Computed values

LaFe$_2$Si [R-3m, No. 166] / r2SCAN+rVV10 / volume: 18.6 Å³ per atom
Au$_4$In$_4$Te$_7$Se [Cm, No. 8] / r2SCAN / volume: 34.2 Å³ per atom
Sc$_2$Zr$_3$TiNb$_2$C$_8$ [C2/m, No. 12] / HSE06 / volume: 11.9 Å³ per atom
Cu$_5$In [Cmmm, No. 65] / PBEsol / volume: 12.9 Å³ per atom
In$_2$TeS [Pmn2$_1$, No. 31] / PET-MAD-S 1.6+D3(BJ) (machine-learned potential) / volume: 28.2 Å³ per atom
Re$_2$Al [I4/mmm, No. 139] / r2SCAN / volume: 14.2 Å³ per atom
Pd3AgHg3 [C2/m] / PET-MAD-S 1.6 (machine-learned potential) / volume: 17.6 Å³ per atom
Pd$_2$ZnSi$_2$ [C2/m, No. 12] / r2SCAN+D3(BJ)-ATM / volume: 15.8 Å³ per atom